PBEsol on rescaled r2SCAN geometries gives a free-standing (0001) nanofilm (thickness 0.84 nm) of VSi2 (P6222) (4-atomic-layer-thick film) (remark: not checked against measurements) an E − E_bulk per atom at 0 K of 0.440 eV per atom and an energy relative to bulk, normalised to the nominal surface area (T = 0 K) of 2.39 J/m².
PBE0-D3(BJ)//ωB97X-D3(BJ) gives the gas-phase ion-pair formation e⁻ + AsH2(vinyl) → AsH2⁻ + C2H3⁺ + e⁻ (remark: not checked against measurements) an E_th (thermochemical, 0 K) of 10.52 eV.
ωB97M-V//r2SCAN+rVV10 predicts that the reaction Ru(tmm)(CO)3 → Ru(tmm)(CO)2* + CO (Ru(tmm)(CO)3 = tricarbonyl(trimethylenemethane)ruthenium) on 4H-SiC(0001) surface with one OH group bonded to each topmost Si (0.98 nm² of surface per supercell) (remark: not checked against measurements; on the hexagonally stacked one of this polytype's two terraces) has a net reaction energy with reactants and products at infinite separation of 0.81 eV.
r2SCAN+rVV10 predicts that the reaction Mo(cht)(CO)3 → Mo(cht)(CO)2* + CO (Mo(cht)(CO)3 = tricarbonyl(cycloheptatriene)molybdenum) on a-Si3N4 surface bearing 4.3 NH2 groups and 4.3 NH groups per nm² (1.16 nm² of surface per supercell) (remark: one patch of a glass that a learned potential made; the slab has a lower form) has a d_TS(Mo–N) of the bond formed in the reaction of 2.40 Å, a d_TS(Mo–C) of the bond cleaved in the reaction of 2.65 Å, a lower limit of the transition-state imaginary frequency of 100 cm-1 and a zero-point vibrational energy (ZPVE) correction to the transition-state energy vs separated reactants of -0.01 eV.